DFT results

formula, system, theory, remark, mean electrostatic potential at layer 2's atoms minus layer 1's (from the bottom) [mV], mean electrostatic potential at layer 3's atoms minus layer 2's (from the bottom) [mV], mean electrostatic potential at layer 4's atoms minus layer 3's (from the bottom) [mV], mean electrostatic potential at layer 5's atoms minus layer 4's (from the bottom) [mV]
5-layer stack of BN in Ab Ca Ab Ba Ab stacking, "sites lettered from the bottom, anions in capitals", rev-vdW-DF2 with spin-orbit coupling, not checked against measurements, -103.1, 136.0, 2.9, -28.4
5-layer stack of WS2 in AbA BcB CaC AcA CaC stacking, "sites lettered from the bottom, anions in capitals", rev-vdW-DF2 with spin-orbit coupling, not checked against measurements, -51.7, -60.9, -1.1, -8.2